Computed values

With HSE06 on r²SCAN geometries, we obtain for an In atom (neighbours O at 2.07, 2.13, 2.13, 2.14 and 2.20 Å; nearest metal In at 3.21 Å; 2.72 Å from the defect) at an O vacancy holding one H (charge 0; as H on metal; the missing O was bonded to 4 In; nearest metals In at 2.1 Å, In at 2.2 Å, In at 2.6 Å, In at 2.7 Å and Ga at 3.6 Å) in a-InGaZnO4 at a low density of 5.53 g/cm³ (remark: not checked against measurements; a learned potential made the glass; this method's Ga and In couplings were 30 to 70% too small in two measured radicals; the isotropic part lacks core polarization; this form is never the stable one in HSE06) a ¹¹⁵In isotropic hyperfine coupling constant of -16.1 MHz, a principal hyperfine parameter Aii of ¹¹⁵In (smallest in magnitude) of -15.8 MHz, a ¹¹⁵In hyperfine interaction along the principal axis of second-strongest coupling of -16.1 MHz and an A_max(¹¹⁵In) (hyperfine principal value of largest magnitude) of -16.5 MHz. Calculations on amorphous gallium zinc oxide with an atomic Ga:Zn ratio of 2:1 (melt-quench model no. 2, without defects) with HSE06 ΔSCF on r²SCAN geometries (remark: such values missed their lab check; a learned potential made the glass) yield an avg. O 1s − Ga 2p BE separation shift (sample minus β-Ga2O3 crystal) of -0.18 eV and a shift of the mean ΔBE (O 1s − Zn 2p) from its value in crystalline ZnO of 0.01 eV. Calculations on CCHCHCHC* dissociation to CHCHC* + CHC* on Al3Ta(110)-Al with RPBE//rev-vdW-DF2 (remark: not checked against measurements) yield an energy change of the surface reaction, each species adsorbed on its own of 0.51 eV. With rev-vdW-DF2//r²SCAN+rVV10, we obtain for the reaction Hf* + MoF6(g) → [1 Mo in Hf's place, with 2 F adsorbed]* + HfF4(g) at a top Hf atom (originally bonded to 6 O) on bare (-111) surface of monoclinic HfO2 (A = 1.31 nm² per surface cell) (remark: not checked against measurements) a reaction energy of the conversion of -2.10 eV. Calculations on an arsenic atom occupying a sulfur lattice site in triclinic Ge4Se3S (P-1, No. 2) (chemically ordered alloy) with r²SCAN+rVV10 yield a number of unpaired electrons (q = 0) of 1, a number of unpaired electrons (q = -1) of 0.0 and a μ_As in the PAW sphere at defect charge state q = 0 of 0.09 μB. Calculations on the gas-phase reaction Sn(OMe)4 → Sn(OMe)3 + OMe with a collision-limit estimate on r²SCAN-D4//PBE0-D3(BJ) (remark: not checked against measurements) yield a log10 of the upper limit to the high-pressure-limit rate constant (s⁻¹) at 200 °C of -10.1, a log10 of the upper limit to the high-pressure-limit rate constant (s⁻¹) at 300 °C of -5.0 and a log10 of the upper limit to the high-pressure-limit rate constant (s⁻¹) at 400 °C of -1.4. With DFT-r2SCAN, we obtain for polar orthorhombic (Pca21) ZrO2 with Ca on 3.12% of the cation sites and Nb on 6.25% of the cation sites (stress-free, one quasi-random Zr29Nb2CaO64 cell) a mean strain-clamped static permittivity, electronic plus ionic of 26.9, a static dielectric tensor component ε11 at fixed strain, with 1 along the long axis a of 22.6, an ε22(0), electronic plus ionic, at fixed strain of 29.5 and a static dielectric tensor component ε33 at fixed strain, with 3 along the polar axis c of 28.5. Calculations on an O atom (in C4H11O2Si; bonded to C and Si; accepting an H bond from O) of the adsorbed product of the step O-Si(nPr)(OMe)2* + H2O → O-Si(nPr)(OH)(OMe)* + MeOH (earlier: Si(nPr)(OMe)3 binds at O-H and loses OMe as MeOH) on α-cristobalite SiO2(101) with 4.9 Q³ silanols/nm² (coverage 0.61 × 10¹⁴ cm⁻²) with PBEsol ΔSCF on r²SCAN+rVV10 geometries (remark: not checked against measurements; the product may have lower forms) yield a core-level O 1s binding-energy shift (relative to O bonded to C and Si in gaseous Si(nPr)(OMe)3) of 0.22 eV.